First-principles data

According to RPBE on r2SCAN+rVV10 geometries, one Mo atom on free-standing monolayer 1H-MoS2 with three empty S columns about one ring (remark: not checked against measurements; leaving the opening costs more) has a barrier to pass through the sheet from where it lands of 2.07 eV. According to RPBE on r2SCAN+rVV10 geometries, one Cr atom on free-standing monolayer h-BN with a single B vacancy, at 2% biaxial tension (remark: not checked against measurements) has a barrier to pass through the sheet from where it lands of 1.25 eV. According to r2SCAN+rVV10, one Cr atom on free-standing monolayer 1H-WS2 with two neighbouring empty S columns (remark: not checked against measurements; a lower path may be missing; assumes that the spin changes freely) has a barrier to pass through the sheet from where it lands of 2.49 eV. According to RPBE on r2SCAN+rVV10 geometries, one titanium atom on free-standing monolayer 1H-MoSe2 with a vacancy of one molybdenum and all its six selenium neighbours (remark: not checked against measurements; may not be converged; the empty opening is metastable; a trap on the path costs more to leave; leaving the opening costs more) has a barrier to pass through the sheet from where it lands of 0.55 eV. At the r2SCAN+rVV10 level, Cr single atom + 2 V_Se (adjacent, both top layer) in free-standing 1H-WSe2 monolayer (remark: not checked against measurements; assumes that the spin changes freely) shows a barrier to pass through the sheet from where it lands (from above) of 3.01 eV and a barrier to pass through the sheet from where it lands (from below) of 1.43 eV. At the rev-vdW-DF2 level, one Nb atom on a perfect, vacancy-free 1H-NbS2 ML sheet (freestanding) (remark: not checked against measurements) shows a barrier to pass through the sheet from where it lands of 2.62 eV. At the rev-vdW-DF2 on r2SCAN+rVV10 geometries level, one rhenium atom on an unsupported, defect-free monolayer of 1T-TiS2 (remark: not checked against measurements; a trap on the path costs more to leave) shows a barrier to pass through the sheet from where it lands of 0.72 eV. At the HSE06+rVV10 on r2SCAN+rVV10 geometries level, lone rhodium atom on a free-standing one-layer 1T-HfS2 membrane with two S vacancies, one in each face and as near each other as possible (remark: not checked against measurements; leaving the opening costs more) shows a barrier to pass through the sheet from where it lands of 1.79 eV. According to rev-vdW-DF2 on r2SCAN+rVV10 geometries, single Ni atom on Se-deficient freestanding monolayer 1T-PtSe2, one Se atom removed from the top surface (remark: not checked against measurements; this method shows no barrier at that structure) has a barrier to pass through the sheet from where it lands (from below) of -0.03 eV. At the rev-vdW-DF2 level, one Ga atom on a perfect, vacancy-free 1H-TaS2 ML sheet (freestanding) (remark: not checked against measurements) shows a barrier to pass through the sheet from where it lands of 4.68 eV. At the r2SCAN+rVV10 level, one Sr atom on free-standing pristine monolayer 1T-HfSe2 (remark: not checked against measurements; may not be converged) shows a barrier to pass through the sheet from where it lands of 5.37 eV. At the HSE06+rVV10 on r2SCAN+rVV10 geometries level, lone palladium atom on a free-standing one-layer 1T-HfS2 membrane with two S vacancies, one in each face and as near each other as possible (remark: not checked against measurements; leaving the opening costs more) shows a barrier to pass through the sheet from where it lands of 1.41 eV. At the RPBE on r2SCAN+rVV10 geometries level, a single V adatom on freestanding graphene with a four-atom hole (one C and its three neighbours) passivated by one H per rim atom (6 rim atoms) (remark: not checked against measurements; may not be converged; leaving the opening costs more) shows a barrier to pass through the sheet from where it lands of 0.54 eV. At the r2SCAN+rVV10 level, Co adatom on a free-standing 1H-MoTe2 monolayer containing a single top-layer Te vacancy (remark: not checked against measurements; assumes that the spin changes freely) shows a barrier to pass through the sheet from where it lands (from above) of 2.49 eV and a barrier to pass through the sheet from where it lands (from below) of 0.07 eV. At the RPBE on r2SCAN+rVV10 geometries level, one Mn atom on a perfect, vacancy-free 1H-MoTe2 ML sheet (freestanding) (remark: not checked against measurements; a trap on the path costs more to leave) shows a barrier to pass through the sheet from where it lands of 0.82 eV. At the rev-vdW-DF2 on r2SCAN+rVV10 geometries level, single Mo atom on suspended pristine single-layer h-BN, 2% biaxial tension applied (remark: not checked against measurements; assumes that the spin changes freely) shows a barrier to pass through the sheet from where it lands of 4.53 eV.